Relaxed structures from a DFT study of the reaction C4H7O* + H2 → butanal + H* at a full inhibitor layer of butanal (bound by butanal → C4H7O* + ½ H2; 6.1 per nm²) on bare Co(0001)

They can include metastable forms and reference structures, such as a clean host or a free molecule. Learned potentials proposed many of the starting structures, and made any amorphous part.

A slab (C36Co112H63O9, net moment 198.2 μB), relaxed in r2SCAN+rVV10 with the first 56 atoms held:
220
Lattice="13.0347 0 0 -6.5174 11.2884 0 0 0 27.5" pbc="T T F"
Co 3.724 0.537 6
Co 10.242 0.537 6
Co -0.466 1.344 6
Co 6.052 1.344 6
Co 1.862 2.15 6
Co 8.38 2.15 6
Co 4.19 2.957 6
Co 10.707 2.957 6
Co 0 3.763 6
Co 6.517 3.763 6
Co 2.328 4.569 6
Co 8.845 4.569 6
Co -1.862 5.375 6
Co 4.655 5.375 6
Co 0.465 6.182 6
Co 6.983 6.182 6
Co -3.724 6.988 6
Co 2.793 6.988 6
Co -1.397 7.794 6
Co 5.121 7.794 6
Co 0.931 8.601 6
Co 7.448 8.601 6
Co -3.259 9.407 6
Co 3.259 9.407 6
Co -0.931 10.213 6
Co 5.586 10.213 6
Co -5.121 11.02 6
Co 1.397 11.02 6
Co 5.121 0.269 8.001
Co 11.638 0.269 8.001
Co 0.931 1.075 8.001
Co 7.448 1.075 8.001
Co 3.259 1.881 8.001
Co 9.776 1.881 8.001
Co -0.931 2.688 8.001
Co 5.586 2.688 8.001
Co 1.397 3.494 8.001
Co 7.914 3.494 8.001
Co 3.724 4.3 8.001
Co 10.242 4.3 8.001
Co -0.465 5.107 8.001
Co 6.052 5.107 8.001
Co 1.862 5.913 8.001
Co 8.38 5.913 8.001
Co -2.328 6.719 8.001
Co 4.19 6.719 8.001
Co 0 7.526 8.001
Co 6.517 7.526 8.001
Co -4.19 8.332 8.001
Co 2.328 8.332 8.001
Co -1.862 9.138 8.001
Co 4.655 9.138 8.001
Co 0.466 9.945 8.001
Co 6.983 9.945 8.001
Co -3.724 10.751 8.001
Co 2.793 10.751 8.001
Co -0.459 1.339 10.035
Co 6.047 1.347 10.011
Co 8.402 2.145 10.033
Co 1.881 2.159 10.049
Co 0.005 3.765 10.035
Co 4.649 5.37 10.039
Co 2.812 6.994 10.049
Co -1.397 7.786 10.032
Co 5.578 10.203 10.002
Co -5.089 11.015 10.025
Co 3.737 0.538 10.08
Co 10.253 0.533 10.075
Co 4.204 2.963 10.079
Co 10.702 2.963 10.071
Co 6.511 3.764 10.052
Co 2.339 4.566 10.066
Co 8.863 4.586 10.053
Co -1.848 5.379 10.076
Co 0.456 6.191 10.057
Co 6.992 6.178 10.062
Co -3.716 7.011 10.12
Co 5.141 7.798 10.07
Co 0.944 8.597 10.061
Co 7.468 8.612 10.1
Co -3.243 9.397 10.07
Co 3.268 9.423 10.109
Co -0.905 10.215 10.059
Co 1.41 11.03 10.096
Co 0.92 1.058 11.92
Co 7.907 3.475 11.903
Co 1.848 5.912 11.924
Co 5.134 0.233 12.038
Co 11.669 0.248 12.004
Co 7.415 1.108 11.981
Co 3.29 1.853 12.04
Co 9.759 1.879 12.042
Co -0.939 2.661 11.993
Co 5.604 2.663 12.02
Co 1.379 3.482 12.017
Co -0.434 5.069 12.027
Co 6.026 5.076 12.031
Co 8.373 5.885 12.028
Co 4.261 6.67 12.036
Co -0.017 7.507 12.031
Co 6.538 7.486 12.031
Co 2.338 8.301 12.018
Co -1.8 9.099 12.002
Co 0.486 9.897 12.038
Co 6.941 10.005 11.974
Co -3.74 10.747 12.012
Co 3.685 4.257 12.082
Co 10.274 4.282 12.064
Co -2.324 6.674 12.077
Co 4.676 9.096 12.062
Co 2.773 10.707 12.124
Co -4.214 8.3 12.167
C 11.282 2.125 13.585
O 2.189 2.404 13.649
C 2.712 3.619 13.612
C -3.231 6.106 13.649
C 3.802 8.471 13.609
C -2.29 10.914 13.567
C 7.822 0.574 13.699
O 10.74 0.926 13.696
O 9.217 4.925 13.697
O 3.176 7.308 13.664
C 7.244 9.465 13.698
O -2.863 9.719 13.652
C 5.976 4.44 13.787
C 0.075 6.875 13.789
O 7.45 8.202 13.849
O 1.482 10.587 13.817
O 5.795 3.212 14.005
O -0.011 5.632 13.998
H -5.239 11.274 14.631
H 4.812 1.317 14.72
H 8.438 2.343 14.682
H -1.209 3.869 14.669
H 6.734 6.214 14.696
H 0.795 8.669 14.678
H 4.363 10.137 14.813
C 4.341 0.348 14.882
C -1.599 2.874 14.877
C 2.683 4.327 14.938
H 3.21 5.279 14.851
H -2.686 7.768 14.869
C 3.896 9.161 14.942
C -5.719 10.335 14.927
C 7.953 1.399 14.953
C 6.175 5.325 14.994
C -3.191 6.809 14.982
C 0.255 7.774 14.99
H 1.628 4.582 15.106
H 6.281 10.624 15.15
H 3.319 0.551 15.228
H 6.933 1.705 15.213
H 8.801 7.048 15.225
H -0.753 8.129 15.239
H 10.436 2.997 15.316
H 5.173 5.687 15.257
H 2.865 9.355 15.26
H 0.277 1.96 15.379
H -0.426 10.592 15.569
H 5.616 8.087 15.666
H 9.641 0.422 15.843
H -1.579 5.674 15.848
C -0.681 2.16 15.87
H 4.215 3.162 15.898
H 7.815 4.294 15.898
H 1.913 6.81 15.937
H -4.035 9.433 15.889
C 4.614 8.345 16.015
C -1.419 10.846 15.95
C 8.641 0.741 16.144
H 11.92 1.19 16.136
C 3.202 3.506 16.117
C -2.583 5.998 16.125
H -1.932 9.897 16.134
H 2.583 2.611 16.23
C 6.824 4.648 16.195
C 0.912 7.146 16.215
H 4.082 7.401 16.163
C -5.045 9.743 16.16
H 9.863 5.09 16.281
H 1.58 11.123 16.424
H 6.25 3.762 16.481
H 0.36 6.256 16.526
H 7.464 8.838 16.476
H -0.006 3.96 16.86
H 2.021 0.378 17.006
H 5.69 1.314 17.073
H 9.289 2.585 17.096
C -0.454 2.997 17.121
H 7.471 6.512 17.087
H 1.553 9.03 17.075
C 5.218 0.344 17.248
H 5.156 10.086 17.185
C 8.736 1.675 17.344
H 3.795 5.22 17.306
H -1.967 7.738 17.26
C 4.689 9.109 17.33
C -4.998 10.744 17.308
C 3.192 4.314 17.407
C 6.939 5.602 17.375
C -2.531 6.814 17.409
C 1.004 8.132 17.371
H -1.394 3.2 17.64
H -6 11.02 17.643
H 4.237 0.535 17.687
H 7.749 1.982 17.696
H 2.179 4.624 17.675
H 5.954 5.902 17.739
H -3.531 7.095 17.747
H 0.015 8.454 17.705
H 3.695 9.282 17.745
H 0.217 2.494 17.821
H -0.697 11.098 17.985
H 5.277 8.567 18.075
H 9.254 1.192 18.176
H 3.599 3.736 18.241
H 7.482 5.147 18.207
H -2.048 6.258 18.216
H 1.521 7.694 18.228
H -4.46 10.336 18.167

A slab (C32Co112H57O8, net moment 198.2 μB), relaxed in r2SCAN+rVV10 with the first 56 atoms held:
209
Lattice="13.0347 0 0 -6.5174 11.2884 0 0 0 27.5" pbc="T T F"
Co 3.724 0.537 6
Co 10.242 0.537 6
Co -0.466 1.344 6
Co 6.052 1.344 6
Co 1.862 2.15 6
Co 8.38 2.15 6
Co 4.19 2.957 6
Co 10.707 2.957 6
Co 0 3.763 6
Co 6.517 3.763 6
Co 2.328 4.569 6
Co 8.845 4.569 6
Co -1.862 5.375 6
Co 4.655 5.375 6
Co 0.465 6.182 6
Co 6.983 6.182 6
Co -3.724 6.988 6
Co 2.793 6.988 6
Co -1.397 7.794 6
Co 5.121 7.794 6
Co 0.931 8.601 6
Co 7.448 8.601 6
Co -3.259 9.407 6
Co 3.259 9.407 6
Co -0.931 10.213 6
Co 5.586 10.213 6
Co -5.121 11.02 6
Co 1.397 11.02 6
Co 5.121 0.269 8.001
Co 11.638 0.269 8.001
Co 0.931 1.075 8.001
Co 7.448 1.075 8.001
Co 3.259 1.881 8.001
Co 9.776 1.881 8.001
Co -0.931 2.688 8.001
Co 5.586 2.688 8.001
Co 1.397 3.494 8.001
Co 7.914 3.494 8.001
Co 3.724 4.3 8.001
Co 10.242 4.3 8.001
Co -0.465 5.107 8.001
Co 6.052 5.107 8.001
Co 1.862 5.913 8.001
Co 8.38 5.913 8.001
Co -2.328 6.719 8.001
Co 4.19 6.719 8.001
Co 0 7.526 8.001
Co 6.517 7.526 8.001
Co -4.19 8.332 8.001
Co 2.328 8.332 8.001
Co -1.862 9.138 8.001
Co 4.655 9.138 8.001
Co 0.466 9.945 8.001
Co 6.983 9.945 8.001
Co -3.724 10.751 8.001
Co 2.793 10.751 8.001
Co 10.245 0.525 10.047
Co 6.041 1.353 10.018
Co 8.39 2.155 10.028
Co 8.854 4.574 10.019
Co -1.839 5.368 10.043
Co -1.388 7.804 10.038
Co 5.585 10.217 10.024
Co -5.099 11.013 10.044
Co 3.72 0.546 10.092
Co -0.477 1.341 10.069
Co 1.877 2.161 10.068
Co 4.205 2.96 10.087
Co 10.717 2.956 10.054
Co 0.002 3.756 10.063
Co 6.512 3.762 10.068
Co 2.339 4.578 10.08
Co 4.668 5.367 10.054
Co 0.469 6.188 10.076
Co 6.991 6.181 10.057
Co -3.715 7.011 10.067
Co 2.816 6.995 10.055
Co 5.147 7.802 10.071
Co 0.936 8.605 10.054
Co 7.465 8.61 10.096
Co -3.247 9.411 10.085
Co 3.273 9.422 10.089
Co -0.919 10.224 10.058
Co 1.398 11.027 10.075
Co 0.906 1.061 11.919
Co 9.763 1.895 11.938
Co 7.936 3.499 11.936
Co 11.603 0.228 12.027
Co 5.138 0.264 12.021
Co 7.436 1.104 11.967
Co 5.606 2.673 12.045
Co 1.385 3.5 12.032
Co 10.263 4.29 11.985
Co -0.444 5.073 12.031
Co 1.868 5.929 11.985
Co 8.429 5.872 11.962
Co -2.303 6.702 11.969
Co 4.311 6.658 12.04
Co -0.031 7.518 12.032
Co 6.568 7.475 12.04
Co 2.307 8.343 11.984
Co -1.825 9.129 12.023
Co 0.471 9.909 12.035
Co 6.949 9.981 11.999
Co 3.272 1.873 12.089
Co -0.964 2.664 12.074
Co 3.711 4.266 12.055
Co 6.097 5.085 12.061
Co -4.184 8.277 12.099
Co 4.657 9.087 12.062
Co -3.734 10.762 12.056
Co 2.777 10.757 12.065
H -3.222 5.635 12.985
C 3.791 8.224 13.519
C 8.059 0.479 13.611
C 2.834 3.689 13.638
O 2.964 7.181 13.555
C -2.257 11.038 13.6
O 2.194 2.548 13.727
C 7.377 9.373 13.687
O -2.75 9.817 13.698
C 11.881 1.973 13.814
C 6.411 4.335 13.766
C -0.13 6.884 13.792
O 7.618 8.101 13.778
O 1.509 10.478 13.77
O 11.573 0.765 14.008
O 5.914 3.202 14.027
O -0.267 5.647 13.993
H 9.017 2.137 14.532
H 4.789 1.483 14.716
H 7.31 6.06 14.684
H -5.054 11.102 14.735
C 8.349 1.316 14.831
H -0.162 3.576 14.814
H 8.214 4.57 14.804
H 3.804 5.156 14.83
H -0.264 8.758 14.802
H 4.623 9.749 14.761
C 4.35 0.504 14.898
C 2.966 4.462 14.93
C 7.199 4.992 14.883
C 4.03 8.839 14.87
C -0.911 2.819 15.045
H 2.065 5.093 14.985
C 0.087 7.747 15.01
C -5.563 10.16 14.967
H 7.399 1.819 15.065
H 1.181 7.825 15.096
H -1.838 3.393 15.203
H 3.043 9.15 15.237
H 6.451 10.477 15.218
H 3.328 0.675 15.262
H 5.655 7.572 15.489
H -0.38 10.794 15.546
H 9.862 0.155 15.808
H -3.918 9.092 15.829
H 4.06 6.97 15.917
C 4.672 7.874 15.864
C -1.36 11.045 15.961
C 8.896 0.599 16.058
H 0.424 1.529 16.107
C -4.907 9.44 16.138
H 2.279 2.884 16.218
H 4.023 3.072 16.182
C 3.081 3.627 16.2
H -1.853 10.097 16.195
C -0.529 2.034 16.294
C 6.65 4.739 16.282
H 5.641 5.154 16.348
C -0.496 7.191 16.307
H -1.589 7.27 16.274
H 1.715 11.062 16.335
H 6.551 3.663 16.446
H -0.269 6.123 16.374
H 7.55 8.545 16.382
H 11.775 1.243 16.481
H 9.68 2.415 16.945
H 5.828 1.539 16.988
H -4.225 11.242 17.137
C 5.332 0.594 17.22
C 9.049 1.567 17.225
H 7.637 6.436 17.205
C 4.79 8.496 17.248
H 5.351 9.433 17.212
H 0.31 3.745 17.325
H 8.543 4.929 17.319
C 3.013 4.497 17.449
C 7.538 5.357 17.352
C -4.8 10.339 17.362
H 8.082 1.968 17.537
C -0.406 2.942 17.508
H 2.099 5.098 17.462
H 3.856 5.191 17.503
C 0.057 7.92 17.524
H -0.14 8.993 17.47
H 1.141 7.789 17.59
H 4.369 0.834 17.677
H 3.802 8.721 17.659
H -5.784 10.663 17.708
H -1.364 3.409 17.75
H 5.301 7.828 17.945
H 5.937 0.075 17.967
H 9.507 1.085 18.091
H -4.305 9.828 18.19
H -0.071 2.39 18.39
H 3.027 3.891 18.357
H 7.135 5.189 18.352
H -0.382 7.545 18.451

A slab (C32Co112H57O8, net moment 198.4 μB), relaxed in r2SCAN+rVV10 with the first 56 atoms held:
209
Lattice="13.0347 0 0 -6.5174 11.2884 0 0 0 27.5" pbc="T T F"
Co 3.724 0.538 6
Co 10.242 0.538 6
Co -0.466 1.344 6
Co 6.052 1.344 6
Co 1.862 2.15 6
Co 8.38 2.15 6
Co 4.19 2.956 6
Co 10.707 2.956 6
Co 0 3.763 6
Co 6.517 3.763 6
Co 2.328 4.569 6
Co 8.845 4.569 6
Co -1.862 5.375 6
Co 4.655 5.375 6
Co 0.466 6.182 6
Co 6.983 6.182 6
Co -3.724 6.988 6
Co 2.793 6.988 6
Co -1.397 7.794 6
Co 5.121 7.794 6
Co 0.931 8.601 6
Co 7.448 8.601 6
Co -3.259 9.407 6
Co 3.259 9.407 6
Co -0.931 10.213 6
Co 5.586 10.213 6
Co -5.121 11.02 6
Co 1.397 11.02 6
Co 5.121 0.269 8.001
Co 11.638 0.269 8.001
Co 0.931 1.075 8.001
Co 7.448 1.075 8.001
Co 3.259 1.881 8.001
Co 9.776 1.881 8.001
Co -0.931 2.688 8.001
Co 5.586 2.688 8.001
Co 1.397 3.494 8.001
Co 7.914 3.494 8.001
Co 3.724 4.3 8.001
Co 10.242 4.3 8.001
Co -0.466 5.107 8.001
Co 6.052 5.107 8.001
Co 1.862 5.913 8.001
Co 8.38 5.913 8.001
Co -2.328 6.719 8.001
Co 4.19 6.719 8.001
Co 0 7.526 8.001
Co 6.517 7.526 8.001
Co -4.19 8.332 8.001
Co 2.328 8.332 8.001
Co -1.862 9.138 8.001
Co 4.655 9.138 8.001
Co 0.466 9.945 8.001
Co 6.983 9.945 8.001
Co -3.724 10.751 8.001
Co 2.793 10.751 8.001
Co 10.245 0.522 10.046
Co 6.042 1.351 10.015
Co 8.388 2.154 10.029
Co 10.716 2.955 10.047
Co 8.858 4.571 10.019
Co -1.839 5.376 10.044
Co 4.671 5.365 10.048
Co -1.402 7.8 10.024
Co 0.952 8.611 10.042
Co 5.584 10.215 10.027
Co -5.1 11.009 10.04
Co 3.718 0.543 10.092
Co -0.479 1.339 10.059
Co 1.88 2.16 10.063
Co 4.205 2.952 10.081
Co 0.006 3.757 10.067
Co 6.514 3.763 10.066
Co 2.339 4.591 10.101
Co 0.486 6.19 10.097
Co 6.994 6.179 10.058
Co -3.715 7.01 10.071
Co 2.807 6.983 10.069
Co 5.146 7.798 10.072
Co 7.462 8.606 10.096
Co -3.251 9.412 10.084
Co 3.275 9.42 10.093
Co -0.913 10.218 10.054
Co 1.4 11.027 10.079
Co 0.903 1.047 11.908
Co 9.766 1.895 11.934
Co 7.936 3.501 11.937
Co 11.605 0.22 12.025
Co 5.141 0.268 12.009
Co 7.441 1.102 11.968
Co 5.612 2.667 12.039
Co 1.384 3.461 12.01
Co 3.735 4.26 12.043
Co 10.277 4.287 11.984
Co -0.445 5.059 12.036
Co 8.434 5.873 11.957
Co -2.295 6.695 11.993
Co 4.291 6.657 12.031
Co 6.567 7.472 12.046
Co -0.049 7.577 11.978
Co 2.298 8.336 11.979
Co -1.841 9.137 12.006
Co 0.466 9.918 12.048
Co 6.948 9.973 11.998
Co 3.268 1.877 12.108
Co -0.965 2.659 12.057
Co 6.101 5.096 12.052
Co 1.872 5.878 12.142
Co -4.178 8.275 12.088
Co 4.654 9.077 12.069
Co -3.74 10.769 12.06
Co 2.78 10.755 12.071
H -3.213 5.617 12.98
C 3.801 8.224 13.535
C 8.086 0.476 13.61
O 2.951 7.209 13.588
C -2.235 11.05 13.594
C 2.952 3.7 13.664
C 6.51 4.339 13.739
C -0.056 6.843 13.663
C 7.4 9.377 13.683
O -2.738 9.834 13.697
C 11.877 1.985 13.792
O 2.191 2.643 13.758
O 0.524 5.681 13.77
O 7.64 8.104 13.776
O 1.513 10.474 13.772
O 11.623 0.772 14.017
O 6.023 3.198 14
H 9.058 2.133 14.517
H 4.879 1.474 14.704
H -0.349 3.734 14.713
H 7.455 6.046 14.652
H -5.021 11.111 14.722
C 8.399 1.31 14.827
H 8.326 4.532 14.771
H 4.087 5.066 14.832
H -0.678 8.513 14.833
H 4.644 9.755 14.766
C 4.41 0.51 14.892
C 7.322 4.98 14.851
C 4.061 8.84 14.882
C -0.978 2.886 14.993
C 3.202 4.44 14.959
H 2.354 5.133 15.046
H -2.586 7.032 15.037
C -0.472 7.452 14.971
C -5.53 10.17 14.96
H 7.452 1.811 15.079
H 11.059 3.311 15.191
H 6.486 10.489 15.216
H 3.398 0.715 15.268
H 3.076 9.131 15.268
H -1.575 5.67 15.492
H 5.715 7.59 15.461
H -0.353 10.72 15.511
C -1.688 6.753 15.6
H 0.394 7.346 15.64
H 9.932 0.152 15.778
H -3.879 9.106 15.814
H 4.136 6.961 15.91
C 4.734 7.874 15.856
C -1.314 11.019 15.942
C 8.967 0.59 16.043
H 0.542 1.762 15.993
C -4.865 9.457 16.13
C -0.433 2.194 16.237
H 2.463 2.869 16.227
H 4.212 3.004 16.2
C 3.288 3.585 16.22
H -1.848 10.097 16.183
C 6.778 4.745 16.255
H 5.795 5.216 16.338
H 1.792 11.051 16.323
H 6.624 3.675 16.414
H 7.595 8.564 16.389
H 11.954 1.358 16.516
H 9.776 2.39 16.945
H 5.967 1.476 16.972
H 0.321 4.03 17.097
C -1.841 7.112 17.072
H -4.163 11.264 17.106
C 5.432 0.551 17.203
C 9.135 1.548 17.216
H 7.873 6.381 17.164
H -1.915 8.192 17.214
C 4.867 8.485 17.244
H 5.412 9.431 17.208
H 8.69 4.821 17.269
C 7.712 5.31 17.314
C -4.743 10.368 17.344
C -0.298 3.178 17.389
H 8.175 1.958 17.537
C 3.24 4.436 17.484
H 2.333 5.046 17.514
H 4.091 5.118 17.546
H -2.739 6.66 17.498
H -0.981 6.761 17.648
H 4.487 0.83 17.675
H -1.273 3.573 17.689
H 3.883 8.688 17.675
H -5.723 10.703 17.693
H 5.402 7.818 17.924
H -0.494 11.287 17.936
H 9.59 1.051 18.076
H -4.246 9.862 18.175
H 0.161 2.715 18.265
H 7.313 5.166 18.321
H 3.251 3.812 18.38
